Computed values

We ran r2SCAN on CeCoSb2 [P4/nmm] and found that its small-sphere absorption in water over the 400–700 nm range is 18 μm²/μm³ and its small-sphere absorption in water over the 700–1350 nm range is 5.4 μm²/μm³. When Zn2CuPt [P4/mmm, no. 123] is calculated with r2SCAN, the small-sphere absorption in water over the 400–700 nm range is 25 μm²/μm³ and the small-sphere absorption in water over the 700–1350 nm range is 2.2 μm²/μm³. We ran r2SCAN on ZnRhNiZr [I-4m2, no. 119] and found that its small-sphere absorption in water over the 400–700 nm range is 13 μm²/μm³ and its small-sphere absorption in water over the 700–1350 nm range is 5.0 μm²/μm³. When La4GePSe2 [P2/m, no. 10] is calculated with r2SCAN+rVV10, the small-sphere absorption in water over the 400–700 nm range is 12 μm²/μm³ and the small-sphere absorption in water over the 700–1350 nm range is 7.8 μm²/μm³. We ran r2SCAN on Pd3CrH [Pm-3m, no. 221] and found that its small-sphere absorption in water over the 400–700 nm range is 19 μm²/μm³ and its small-sphere absorption in water over the 700–1350 nm range is 6.3 μm²/μm³. When Sr6CaSn3N2 [Cmmm] is calculated with r2SCAN, the small-sphere absorption in water over the 400–700 nm range is 13 μm²/μm³ and the small-sphere absorption in water over the 700–1350 nm range is 4.2 μm²/μm³. We ran r2SCAN on Ti2CoCu [P4/mmm] and found that its small-sphere absorption in water over the 400–700 nm range is 12 μm²/μm³ and its small-sphere absorption in water over the 700–1350 nm range is 7.3 μm²/μm³. We ran r2SCAN on Sn3GaCu4Sr2 [P-4m2, no. 115] and found that its small-sphere absorption in water over the 400–700 nm range is 27 μm²/μm³ and its small-sphere absorption in water over the 700–1350 nm range is 5.3 μm²/μm³. We ran r2SCAN on Nb4NiGe [P4/mcc] and found that its small-sphere absorption in water over the 400–700 nm range is 11 μm²/μm³ and its small-sphere absorption in water over the 700–1350 nm range is 3.4 μm²/μm³. We ran r2SCAN on InMoZr6 [R-3, no. 148] and found that its small-sphere absorption in water over the 400–700 nm range is 13 μm²/μm³ and its small-sphere absorption in water over the 700–1350 nm range is 4.2 μm²/μm³. When Au2Ag4Pd [Cmmm, no. 65] is calculated with r2SCAN, the small-sphere absorption in water over the 400–700 nm range is 30 μm²/μm³ and the small-sphere absorption in water over the 700–1350 nm range is 3.7 μm²/μm³. When Ni2RhGa3 [P4/mmm] is calculated with r2SCAN, the small-sphere absorption in water over the 400–700 nm range is 20 μm²/μm³ and the small-sphere absorption in water over the 700–1350 nm range is 7.4 μm²/μm³. We ran r2SCAN on RhZr2 [Cmcm, no. 63] and found that its small-sphere absorption in water over the 400–700 nm range is 15 μm²/μm³ and its small-sphere absorption in water over the 700–1350 nm range is 3.5 μm²/μm³. We ran r2SCAN on TcNb2Ta2 [I4/mmm, no. 139] and found that its small-sphere absorption in water over the 400–700 nm range is 11 μm²/μm³ and its small-sphere absorption in water over the 700–1350 nm range is 4.8 μm²/μm³. When AlFeRh2 [P4/mmm, no. 123] is calculated with r2SCAN, the small-sphere absorption in water over the 400–700 nm range is 10 μm²/μm³ and the small-sphere absorption in water over the 700–1350 nm range is 3.4 μm²/μm³. We ran r2SCAN on Pd3Ca2P4 [I4/mmm, no. 139] and found that its small-sphere absorption in water over the 400–700 nm range is 30 μm²/μm³ and its small-sphere absorption in water over the 700–1350 nm range is 5.8 μm²/μm³. We ran r2SCAN on GaZnTa [Amm2, no. 38] and found that its small-sphere absorption in water over the 400–700 nm range is 12 μm²/μm³ and its small-sphere absorption in water over the 700–1350 nm range is 4.1 μm²/μm³. We ran r2SCAN on Ga4AgIr3Sr2 [P-4m2, no. 115] and found that its small-sphere absorption in water over the 400–700 nm range is 20 μm²/μm³ and its small-sphere absorption in water over the 700–1350 nm range is 5.1 μm²/μm³. We ran r2SCAN+rVV10 on IrLa3S2 [I4/mmm, no. 139] and found that its small-sphere absorption in water over the 400–700 nm range is 14 μm²/μm³ and its small-sphere absorption in water over the 700–1350 nm range is 14 μm²/μm³. When Zn5Cu4Si [C2/m, no. 12] is calculated with r2SCAN, the small-sphere absorption in water over the 400–700 nm range is 15 μm²/μm³ and the small-sphere absorption in water over the 700–1350 nm range is 2.8 μm²/μm³. When Ga8Au3Ca3 [C2/m, no. 12] is calculated with r2SCAN, the small-sphere absorption in water over the 400–700 nm range is 14 μm²/μm³ and the small-sphere absorption in water over the 700–1350 nm range is 3.5 μm²/μm³. We ran r2SCAN+rVV10 on As5Se8 [F-43m, no. 216] and found that its small-sphere absorption in water over the 400–700 nm range is 5.9 μm²/μm³ and its small-sphere absorption in water over the 700–1350 nm range is 2.3 μm²/μm³. When PtPd2LaSi [P4mm, no. 99] is calculated with r2SCAN, the small-sphere absorption in water over the 400–700 nm range is 18 μm²/μm³ and the small-sphere absorption in water over the 700–1350 nm range is 5.6 μm²/μm³. We ran r2SCAN on YPt3Ga4 [P4/mmm] and found that its small-sphere absorption in water over the 400–700 nm range is 26 μm²/μm³ and its small-sphere absorption in water over the 700–1350 nm range is 3.5 μm²/μm³. We ran r2SCAN on MoWVNb [F-43m, no. 216] and found that its small-sphere absorption in water over the 400–700 nm range is 11 μm²/μm³ and its small-sphere absorption in water over the 700–1350 nm range is 4.3 μm²/μm³. When RhMg [C2/m, no. 12] is calculated with r2SCAN, the small-sphere absorption in water over the 400–700 nm range is 16 μm²/μm³ and the small-sphere absorption in water over the 700–1350 nm range is 4.1 μm²/μm³. We ran r2SCAN on Ga2Zr2La [I4/mmm, no. 139] and found that its small-sphere absorption in water over the 400–700 nm range is 17 μm²/μm³ and its small-sphere absorption in water over the 700–1350 nm range is 8.3 μm²/μm³. We ran r2SCAN on ScMg3Au2 [Pmc21] and found that its small-sphere absorption in water over the 400–700 nm range is 18 μm²/μm³ and its small-sphere absorption in water over the 700–1350 nm range is 4.1 μm²/μm³. When GaZn2Y [P63/mmc, no. 194] is calculated with r2SCAN, the small-sphere absorption in water over the 400–700 nm range is 11 μm²/μm³ and the small-sphere absorption in water over the 700–1350 nm range is 3.1 μm²/μm³. When AlPt6Ge [P4/mmm, no. 123] is calculated with r2SCAN, the small-sphere absorption in water over the 400–700 nm range is 8.2 μm²/μm³ and the small-sphere absorption in water over the 700–1350 nm range is 2.1 μm²/μm³. When MgZrInGa [Pmmm] is calculated with r2SCAN, the small-sphere absorption in water over the 400–700 nm range is 12 μm²/μm³ and the small-sphere absorption in water over the 700–1350 nm range is 5.9 μm²/μm³. When GaAg2GeSe4 [I-4, no. 82] is calculated with r2SCAN+rVV10, the small-sphere absorption in water over the 400–700 nm range is 7.8 μm²/μm³ and the small-sphere absorption in water over the 700–1350 nm range is 3.6 μm²/μm³.